Tetrakis(tert-butoxo)hafnium adsorbed on a full inhibitor layer of trimethoxy(propyl)silane (bound by Si(nPr)(OMe)3 → SiC5H13O2* + CH2O* + ½ H2; 2.0 per nm²), less one molecule per cell, on bare W(110) (1.48 nm² cell) was studied in optB88-vdW//r²SCAN+rVV10 (remark: not checked against measurements; the reference layer relaxed to a lower form), where its energy of molecular adsorption, with negative values meaning bound equals -1.61 eV.
A Cl atom (in Cl3Hf; bonded to Hf, and to Si of the surface; one of 3 alike) of the adsorbed product of the step HfCl4 → HfCl3* + Cl* on bare β-Si3N4 (0001) surface (coverage 0.67 per nm²) was studied in r²SCAN ΔSCF on r²SCAN+rVV10 geometries (remark: not checked against measurements; the surface is metastable, as it has a lower form; the product may have lower forms), where its Cl 2p3/2 core-level shift (CLS) from the line of Cl bound to Hf in gas-phase HfCl4 equals -0.13 eV, its initial-state contribution to the Cl 2p3/2 core-level shift relative to Cl bonded to Hf in gas-phase HfCl4 equals 1.11 eV and its final-state effect on the Cl 2p3/2 core-electron binding energy shift from Cl bonded to Hf in gaseous HfCl4 equals -1.24 eV.